Within r2SCAN, undissociated screw dislocation with interstitial Be at its core, in silicon (Fd-3m, no. 227) (Burgers vector 1/2⟨110⟩, line along ⟨110⟩, core structure: glide set, reconstructed with a double period, one defect per 15.4 Å of line) (remark: this method missed its lab check; the clean core has a lower form, which was corrected for) is found to have a segregation energy to the dislocation with E$_{F}$ at VBM + 0.21 eV, sign chosen so that positive means attraction of 0.87 eV and a segregation energy to the dislocation with E$_{F}$ at VBM + 0.57 eV, sign chosen so that positive means attraction of 1.21 eV. Ge on Si's site at the Si core of the 90° Shockley partial in SiC (F-43m) (Burgers vector 1/6⟨112⟩, line along ⟨110⟩, glide plane (111), core structure: glide set, with the double-period reconstruction, one defect per 12.3 Å of line) was studied in HSE06 on r²SCAN geometries (remark: the same calculation in r2SCAN missed its lab check in Si), where its dislocation binding energy of the defect with charge 0, positive if attractive equals 0.28 eV. Interstitial Be at the core of the 30° Shockley partial dislocation with P core atoms in indium phosphide (F-43m, no. 216) (Burgers vector 1/6⟨112⟩, line along ⟨110⟩, glide plane (111), core structure: glide set, with its core atoms paired along the line, one defect per 16.7 Å of line) was studied in r2SCAN (remark: this method missed its lab check in Si), where its E$_{b}$ to the dislocation (E$_{b}$ > 0 attractive), E$_{F}$ at midgap, q$_{core}$ = 0, q$_{bulk}$ = +2 equals 1.72 eV. Cr on Ga's site at the Ga core of the perfect 60° dislocation in GaAs (F-43m) (Burgers vector 1/2⟨110⟩, line along ⟨110⟩, glide plane (111), core structure: glide set, with a 5/7 ring and a single period, one defect per 16.0 Å of line) was studied in r2SCAN (remark: this method missed its lab check in Si; includes the potential of a charged line, which depends on the cell), where its dislocation binding energy of the defect with charge -1, positive if attractive equals 0.87 eV. Within r2SCAN, Fe_Ga at the Ga core of the 30° Shockley partial dislocation in gallium antimonide (F-43m, no. 216) (Burgers vector 1/6⟨112⟩, line along ⟨110⟩, glide plane (111), core structure: glide set, with its core atoms paired along the line, one defect per 17.3 Å of line) (remark: this method missed its lab check in Si) is found to have a dislocation binding energy of the defect with charge 0, positive if attractive of 0.15 eV. Interstitial Li at the core of the 30° Shockley partial dislocation with P core atoms in gallium phosphide (F-43m, no. 216) (Burgers vector 1/6⟨112⟩, line along ⟨110⟩, glide plane (111), core structure: glide set, with its core atoms paired along the line, one defect per 15.4 Å of line) was studied in HSE06 on r²SCAN geometries (remark: the same calculation in r2SCAN missed its lab check in Si; includes the potential of a charged line, which depends on the cell), where its segregation energy to the dislocation with E$_{F}$ at VBM + 0.36 eV, sign chosen so that positive means attraction equals -0.05 eV and its segregation energy to the dislocation with E$_{F}$ at VBM + 1.34 eV, sign chosen so that positive means attraction equals 1.13 eV. Within dielectric-dependent r²SCAN hybrid on r²SCAN geometries, N_i at the 90° Shockley partial in germanium (Fd-3m, no. 227) (Burgers vector 1/6⟨112⟩, line along ⟨110⟩, glide plane (111), core structure: glide set, with the double-period reconstruction, one defect per 16.1 Å of line) (remark: the same calculation in r2SCAN missed its lab check in Si; the core shifts or is rebuilt, so it depends on the defects' spacing; an electronic state is unsure) is found to have a dislocation binding energy of the defect with charge -1, positive if attractive of 1.91 eV. Sn_Al at an a-type edge threading dislocation in aluminum nitride (P6$_{3}$mc, no. 186) (Burgers vector 1/3⟨11-20⟩, line along [0001], glide plane (1-100), core structure: 4 ring, one defect per 10.0 Å of line) was studied in HSE06 on r²SCAN geometries (remark: the same calculation in r2SCAN missed its lab check in Si; the clean core has a lower form, which was corrected for; the core shifts or is rebuilt, so it depends on the defects' spacing), where its E$_{b}$ to the dislocation (E$_{b}$ > 0 attractive), E$_{F}$ at midgap, q$_{core}$ = -1, q$_{bulk}$ = +1 equals 1.55 eV, its dislocation binding energy of the defect with charge +1, positive if attractive equals 1.51 eV and its dislocation binding energy of the defect with charge -1, positive if attractive equals 4.97 eV. Substitutional Al on the Cd site at a perfect screw dislocation in cadmium telluride (F-43m, no. 216) (Burgers vector 1/2⟨110⟩, line along ⟨110⟩, core structure: shuffle set, in the middle of a six-membered ring, one defect per 18.5 Å of line) was studied in HSE06 on r²SCAN geometries (remark: the same calculation in r2SCAN missed its lab check in Si), where its segregation energy to the dislocation with E$_{F}$ at VBM + 0.12 eV, sign chosen so that positive means attraction equals 0.09 eV and its segregation energy to the dislocation with E$_{F}$ at VBM + 1.41 eV, sign chosen so that positive means attraction equals 0.09 eV. Interstitial nitrogen atom at the 1/2⟨111⟩ screw dislocation in niobium (Im-3m, no. 229) (1/2⟨111⟩ dislocation, line along ⟨111⟩, one defect every 8.5 Å along the dislocation) was studied in PBEsol (remark: the same calculation in r2SCAN missed its lab check in other metals), where its dislocation binding energy E$_{b}$ (E$_{b}$ > 0 means attraction) equals 0.16 eV. Cu_i at the Al core of the perfect 60° dislocation in aluminum arsenide (F-43m, no. 216) (Burgers vector 1/2⟨110⟩, line along ⟨110⟩, glide plane (111), core structure: glide set, with a 5/7 ring and a single period, one defect per 16.1 Å of line) was studied in HSE06 on r²SCAN geometries (remark: the same calculation in r2SCAN missed its lab check in Si; includes the potential of a charged line, which depends on the cell), where its segregation energy to the dislocation with E$_{F}$ at VBM + 0.43 eV, sign chosen so that positive means attraction equals 0.17 eV and its segregation energy to the dislocation with E$_{F}$ at VBM + 1.48 eV, sign chosen so that positive means attraction equals 1.24 eV. Within RPBE on PBEsol geometries, substitutional Sb on the Ta site at the 1/2⟨111⟩ edge dislocation in tantalum (Im-3m, no. 229) (b = 1/2⟨111⟩, ξ ∥ ⟨112⟩, (110) glide plane, defect repeated periodically every 8.0 Å along the line) (remark: the same calculation in r2SCAN missed its lab check) is found to have a dislocation binding energy E$_{b}$ (E$_{b}$ > 0 means attraction) of 0.25 eV.